{"compound": "hafnium zirconium titanium nitride (Hf₂ZrTi₃N₆)", "space_group": "Cm, monoclinic", "system": "Bi-for-Ti substitution (site 3 of 3), x_Bi = 11.1%", "method": "optB88-vdW", "density of states within about 0.4 eV of the Fermi energy [states/eV per atom]": 0.365}
{"compound": "ZrAgAl intermetallic", "space_group": "P6₃/mmc, hexagonal", "method": "HSE06", "density of states within about 0.4 eV of the Fermi energy [states/eV per atom]": 0.619}
{"compound": "gold chromium gallium sulfide (AuCr₄GaS₈)", "space_group": "F4̄3m, cubic", "system": "Co-for-Au substitution, 1 of 4 replaced", "method": "r2SCAN", "remark": "not the ground state", "density of states within about 0.4 eV of the Fermi energy [states/eV per atom]": 0.165, "total magnetization of the cell [μB]": 50.02, "largest on-site spin moment [μB]": 2.882}
{"compound": "Y5Si3", "space_group": "Fmmm", "system": "Al substituting for Si (10-fold site), 1 in 12", "method": "HISS", "density of states within about 0.4 eV of the Fermi energy [states/eV per atom]": 0.683}
{"compound": "Sc₄Pt₂PdAg intermetallic", "space_group": "R3̄m, rhombohedral", "system": "neutral Ag-site vacancy, periodic cell with 32 atoms", "method": "PBEsol", "density of states within about 0.4 eV of the Fermi energy [states/eV per atom]": 0.732}
{"compound": "PtAu₂Zn intermetallic", "space_group": "P4mm, tetragonal", "method": "PBEsol", "density of states within about 0.4 eV of the Fermi energy [states/eV per atom]": 0.305}
{"compound": "LaIrAuAl₅ intermetallic", "space_group": "Imm2, orthorhombic", "system": "neutral Ir-site vacancy, periodic cell with 32 atoms", "method": "PBEsol", "density of states within about 0.4 eV of the Fermi energy [states/eV per atom]": 0.349}
{"compound": "silver tin selenide (Ag₄Sn₃Se₈)", "space_group": "R3̄m, rhombohedral", "system": "neutral Sn-site vacancy, periodic cell with 30 atoms", "method": "rev-vdW-DF2", "density of states within about 0.4 eV of the Fermi energy [states/eV per atom]": 0.374}
{"compound": "β-MoGe2", "space_group": "I4/mmm", "method": "HISS", "density of states within about 0.4 eV of the Fermi energy [states/eV per atom]": 0.078}
{"compound": "Mg₁₅Mn intermetallic", "space_group": "P6̄m2, hexagonal", "method": "HSE06", "density of states within about 0.4 eV of the Fermi energy [states/eV per atom]": 0.349, "spin polarisation in the vicinity of the Fermi level [%]": -5.89, "largest on-site spin moment [μB]": 4.665}
{"compound": "Mn3IrPt11Ga", "space_group": "P4mm", "method": "r2SCAN+rVV10", "density of states within about 0.4 eV of the Fermi energy [states/eV per atom]": 0.651, "spin polarisation in the vicinity of the Fermi level [%]": 18.12, "largest on-site spin moment [μB]": 4.120}
{"compound": "FePt3Ni12", "space_group": "Fmmm", "system": "Mn substituting for Ni (next to 8 Ni and 4 Pt), 1 in 24", "method": "PBEsol", "density of states within about 0.4 eV of the Fermi energy [states/eV per atom]": 1.320, "spin polarisation in the vicinity of the Fermi level [%]": -43.38, "total magnetization of the cell [μB]": 25.31, "largest on-site spin moment [μB]": 3.134}